Calculated properties

We ran r2SCAN on an In atom (with a share of the trapped electrons; neighbours O at 2.03, 2.13, 2.44 and 2.56 Å; nearest metal In at 2.98 Å; 3.06 Å from the defect) at interstitial H (charge -1; as a hydroxyl; nearest metals Zn at 2.4 Å, Zn at 2.4 Å, Zn at 2.4 Å, Zn at 2.9 Å and Zn at 3.0 Å) in non-crystalline InGaZnO4 (remark: such values missed their lab check, which had only other elements; a learned potential made the glass; metals trap two of the electrons, and in HSE06 such forms are almost never as stable as charge +1; includes a lasting rearrangement of the glass; the sign means little, as η is near 1) and found that its indium-115 quadrupolar coupling C_Q is -409 MHz and its EFG tensor asymmetry is 0.95.